rhombohedral Al₆GaAg (R3̄m, #166)
functional: r2SCAN meta-GGA
formation energy: 0.0 eV per atom

trigonal AlGeSe (P3̄m1, #164)
functional: a calculation of effective masses (r²SCAN on HSE06+D3's structure, without spin-orbit coupling)
remark: or more
mh* along the heaviest direction: 50 m_0